crystal; space group; system; theory; remark; calculated band gap [eV]; expt.
sodium magnesium arsenide NaMgAs; No. 129; (001)-oriented surface, slab thickness = 14.2 Å; HSE06@PBE; -; 1.69; -
Li₄GeSiS₆; No. 8; (010)-oriented surface, slab thickness = 5.9 Å; PBE; -; 2.40; -
CoAsP; P21; -; PBEsol; -; 0.35; -
titanium nickel silicide TiNiSi₂; No. 31; -; PBE; -; 0.00; -
W₄S₇Te; No. 8; nanosheet, 2L; HSE06@PBE; -; 1.55; -
ZnHgCd2Te4; C2; -; HSE06@PBE; -; 1.21; -
B3 TiC; -; (110)-oriented surface, slab thickness = 8.3 Å; PBE; doubtful: the gap is so narrow that the bands may be crossed or inverted; 0.06; -
HfTiRuCu; P4mm; (110) surface, 6.6 Å film; PBEsol; -; 0.00; -
rock-salt PbTe; -; (001)-oriented surface, slab thickness = 19.3 Å; PBEsol; -; 0.92; bulk PbTe (cubic, Fm-3m): band gap 0.31 eV (298 K)
cadmium sulfide CdS; -; (110) surface slab, with a thickness of about 10 Å; LAK; -; 2.25; -
intermetallic ThCoAu; No. 194; -; LDA; -; 0.00; -
Nb6O3Si2C; C2; -; PBE; -; 0.00; -
yttrium aluminum oxide Y₃AlO₆; No. 8; -; PBE0@PBE; -; 6.26; -
intermetallic La₃Sc; No. 44; (100)-oriented surface, slab thickness = 9.0 Å; optB88-vdW; -; 0.00; -
intermetallic PtCu₃; No. 12; -; PBEsol; -; 0.00; PtCu3 (disordered fcc (A1), Fm-3m): band gap 0 eV (metallic, no gap)
rock-salt SnP; -; (001)-oriented surface, slab thickness = 22.4 Å; PBE; -; 0.00; -
diamond (C); -; (110)-oriented surface, hydrogen-terminated film, 5.1 Å thick; PBEsol; -; 2.38; bulk C (diamond, Fd-3m): band gap 5.48 eV (298 K)
intermetallic CaMg; -; (11-20) surface slab, ~7 Å slab cut parallel to {110} of the cubic parent structure, with La occupying the outermost Ca sites; WC; -; 0.00; -
tin germanide SnGe; No. 11; (010)-oriented surface, hydrogen-terminated film, 6.6 Å thick; LDA; -; 0.84; -
TaNbN2; Cmc21; (110) surface, 4.1 Å film; r2SCAN; -; 0.00; -
barium telluride BaTe; -; (110) surface slab, approximately 10 Å thick, with Cd on the outermost Ba sites; PBE0@PBE; -; 1.57; -
copper indium oxide CuInO₂; No. 160; (11-20)-oriented surface, slab thickness = 6.9 Å; PBEsol; doubtful: the gap is so narrow that the bands may be crossed or inverted; 0.04; -
AlBN₂; No. 26; (010)-oriented surface, slab thickness = 15.1 Å; HSE06; -; 3.31; -
LaBiOSe2; P4/nmm; (100) surface, 6.2 Å film; PBE+D3; -; 0.00; -